Formula	System	Method	Remark	Result
bare (001) surface of C54-TiSi2	C atom (bonded to 2 H, and to 2 Si and Ti of the surface) of intact adsorbed CH2, coverage 0.64 per nm²	r2SCAN ΔSCF on r2SCAN+rVV10 geometries	its lab check passed, but had no case like this; the thin slab distorts; the surface is metastable, as it has a lower form	C 1s core-level binding energy (CLBE, Fermi-level reference, aligned to one measured peak) 284.38 eV
clean Cu2O(111) surface	C atom (in C4H10Ga; bonded to 3 H and C; one of 2 alike) of reacted GaEt3 (split into C4H10Ga (on O) and C2H5CuO (with CuO from the slab, with no bond to the surface)), coverage 0.81 per nm²	HSE06 ΔSCF on r2SCAN+rVV10 geometries	its lab check passed, but had no case like this; another termination may be more stable; the surface is metastable, as it has a lower form; includes a rearrangement of the slab; other products may be lower	binding energy Eb of the carbon 1s level with respect to the vacuum level of the surface without adsorbates (calibrated to one measured line) 289.60 eV
(101)-oriented α-cristobalite SiO2 with a single-silanol surface concentration of 4.9 × 10¹⁴ cm⁻²	C atom (in a molecule with no bond to the surface; bonded to O and Ru; one of 2 alike) of intact adsorbed RuCpEt(CO)2, coverage 0.61 per nm²	r2SCAN ΔSCF on r2SCAN+rVV10 geometries	its lab check passed, but had no case like this	binding energy Eb of the carbon 1s level with respect to the vacuum level of the surface without adsorbates (calibrated to one measured line) 292.95 eV
clean m-HfO2(001)	C atom (in C3H9Si; bonded to 3 H and Si; C-Si 1.88 Å) of reacted SiHMe3 (split into C3H9Si (on Hf and O) and H (on Hf)), coverage 0.95 per nm²	PBEsol ΔSCF on r2SCAN+rVV10 geometries	its lab check passed, but had no case like this; the surface is metastable, as it has a lower form; other products may be lower	binding energy Eb of the carbon 1s level with respect to the vacuum level of the surface without adsorbates (calibrated to one measured line) 289.94 eV
hydroxylated α-Al2O3(0001) slab carrying 15.3 bridging OH groups per square nanometer of surface	C atom (bonded to 3 H and C; one of 5 alike) of intact adsorbed Nb(OEt)5, coverage 0.73 per nm²	HSE06 ΔSCF on r2SCAN+rVV10 geometries	its lab check passed, but had no case like this	binding energy Eb of the carbon 1s level with respect to the vacuum level of the surface without adsorbates (calibrated to one measured line) 289.31 eV
hydroxyl-terminated wurtzite ZnO(0001) with bridging OH at a surface density of 5.6 nm⁻²	C atom (in CH4GaO; bonded to 3 H and Ga) of the adsorbed product of the step O-GaMe2* + H2O → O-GaMe(OH)* + CH4 (earlier: GaMe3 binds at O-H and loses Me as CH4), coverage 0.92 per nm²	HSE06 ΔSCF on r2SCAN+rVV10 geometries	its lab check passed, but had no case like this; the slab has an unscreened polarization field; the slab's own field lowers the top's lines by roughly 0.2 eV against the substrate's; the product may have lower forms	binding energy Eb of the carbon 1s level with respect to the vacuum level of the surface without adsorbates (calibrated to one measured line) 287.57 eV
non-crystalline InGaZnO4 carrying 6.9 OH per nm² of surface	C atom (in C12H29N3Ta; bonded to 3 H and C; one of 7 alike) of the adsorbed product of the step O-H* + Ta(NtBu)(NEt2)3 → O-Ta(NtBu)(NEt2)2* + HNEt2, coverage 0.86 per nm²	HSE06 ΔSCF on r2SCAN+rVV10 geometries	its lab check passed, but had no case like this; one small patch, and a learned potential made the glass; the surface is metastable, as it has a lower form; the product may have lower forms	binding energy Eb of the carbon 1s level with respect to the vacuum level of the surface without adsorbates (calibrated to one measured line) 289.33 eV
clean (0001) surface of ruthenium	C atom (bonded to 3 H and C, and to Ru of the surface) of intact adsorbed Mo(NtBu)2(NMe2)2, coverage 0.63 per nm²	RPBE ΔSCF on r2SCAN+rVV10 geometries	its lab check passed, but had no case like this; partly dissociated, with a bond stretched by over 18%	C 1s core-level binding energy (CLBE, Fermi-level reference, aligned to one measured peak) 284.32 eV
clean (100) surface of copper	C atom (bonded to 3 C) of intact adsorbed Ru(EtCp)2, coverage 0.99 per nm²	PBEsol ΔSCF on r2SCAN+rVV10 geometries	its lab check passed, but had no case like this; partly dissociated, with a bond stretched by over 18%	C 1s core-level binding energy (CLBE, Fermi-level reference, aligned to one measured peak) 284.60 eV
clean (110) surface of tungsten	C atom (bonded to 2 H and C, and to 3 W of the surface) of intact adsorbed C2H4, coverage 0.88 per nm²	RPBE ΔSCF on r2SCAN+rVV10 geometries	its lab check passed, but had no case like this	C 1s core-level binding energy (CLBE, Fermi-level reference, aligned to one measured peak) 284.62 eV
(OH + H)/Ge(100)-(2×1) (one pair per dimer, all OH on one side of the row)	C atom (in C2H5Zn; bonded to 2 H, C and Zn) of reacted ZnEt2 (split into C2H6OZn (with OH from the slab, on O) and C2H5 (on Ge)), coverage 0.78 per nm²	HSE06 ΔSCF on r2SCAN+rVV10 geometries	its lab check passed, but had no case like this; other products may be lower	binding energy Eb of the carbon 1s level with respect to the vacuum level of the surface without adsorbates (calibrated to one measured line) 288.36 eV
clean GaN(10-10) surface	C atom (bonded to 3 H and C; one of 3 alike) of intact adsorbed AlEt3, coverage 1.01 per nm²	r2SCAN ΔSCF on r2SCAN+rVV10 geometries	its lab check passed, but had no case like this; at best metastable, as a reacted form is lower	binding energy Eb of the carbon 1s level with respect to the vacuum level of the surface without adsorbates (calibrated to one measured line) 289.91 eV
F-covered AlN(0001) (3 F per 4 topmost Al)	C atom (in C2H5Zn; bonded to 2 H, C and Zn) of reacted ZnEt2 (split into C2H5Zn (on F) and C2H5 (on Al)), coverage 1.00 per nm²	HSE06 ΔSCF on r2SCAN+rVV10 geometries	its lab check passed, but had no case like this; the slab has an unscreened polarization field; the slab's own field lowers the top's lines by roughly 0.55 eV against the substrate's; other products may be lower	binding energy Eb of the carbon 1s level with respect to the vacuum level of the surface without adsorbates (calibrated to one measured line) 288.86 eV
bare NiSi(010), in the setting Pnma, whose b is the shortest axis	C atom (bonded to H, C and N, and to Ni of the surface) of intact adsorbed pyrrole, coverage 0.89 per nm²	RPBE ΔSCF on r2SCAN+rVV10 geometries	its lab check passed, but had no case like this; the thin slab distorts; the surface is metastable, as it has a lower form	C 1s core-level binding energy (CLBE, Fermi-level reference, aligned to one measured peak) 285.42 eV
clean (110) surface of molybdenum	C atom (in C8H20N2Si; bonded to 2 H, N and C; C-N 1.49 Å, C-C 1.52 Å) of reacted SiH2(NEt2)2 (split into C8H21N2Si (on Mo) and H (on Mo)), coverage 0.65 per nm²	r2SCAN ΔSCF on r2SCAN+rVV10 geometries	its lab check passed, but had no case like this; other products may be lower	C 1s core-level binding energy (CLBE, Fermi-level reference, aligned to one measured peak) 285.91 eV
clean (111) surface of iridium	C atom (in C5H5; bonded to H and 2 C, and to Ir of the surface; one of 5 alike) of reacted MgCp2 (split into C5H5Mg (on Ir) and C5H5 (on Ir)), coverage 0.98 per nm²	RPBE ΔSCF on r2SCAN+rVV10 geometries	its lab check passed, but had no case like this; other products may be lower	C 1s core-level binding energy (CLBE, Fermi-level reference, aligned to one measured peak) 284.22 eV
bare β-Si3N4(0001)	C atom (bonded to O and Mo, and to N of the surface; one of 2 alike) of intact adsorbed Mo(CO)6, coverage 0.67 per nm²	r2SCAN ΔSCF on r2SCAN+rVV10 geometries	its lab check passed, but had no case like this; the surface is metastable, as it has a lower form; at best metastable, as a reacted form is lower; less sure, as electrons probably drifted into a level that the hole pulls down	binding energy Eb of the carbon 1s level with respect to the vacuum level of the surface without adsorbates (calibrated to one measured line) 292.46 eV
hydroxylated (-111) surface of monoclinic ZrO2 with 4.5 bridging OH groups per nm²	C atom (bonded to H and 2 C; one of 3 alike) of intact adsorbed HfCp(NMe2)3, coverage 0.75 per nm²	PBEsol ΔSCF on r2SCAN+rVV10 geometries	its lab check passed, but had no case like this; partly dissociated, with a bond stretched by over 18%; at best metastable, as a reacted form is lower; a bond of the surface opens	binding energy Eb of the carbon 1s level with respect to the vacuum level of the surface without adsorbates (calibrated to one measured line) 288.35 eV
clean (111) surface of aluminum	C atom (bonded to 3 H and N; C-N 1.47 Å; one of 4 alike) of intact adsorbed Sn(NMe2)4, coverage 0.91 per nm²	RPBE ΔSCF on r2SCAN+rVV10 geometries	its lab check passed, but had no case like this; partly dissociated, with a bond stretched by over 18%; at best metastable, as a reacted form is lower	C 1s core-level binding energy (CLBE, Fermi-level reference, aligned to one measured peak) 285.36 eV
clean GaAs(110) surface	C atom (in C4H10Ga; bonded to 2 H, C and Ga; one of 2 alike) of reacted GaEt3 (split into C4H10Ga (on As) and C2H5 (on Ga)), coverage 0.74 per nm²	HSE06 ΔSCF on r2SCAN+rVV10 geometries	its lab check passed, but had no case like this; other products may be lower	binding energy Eb of the carbon 1s level with respect to the vacuum level of the surface without adsorbates (calibrated to one measured line) 288.83 eV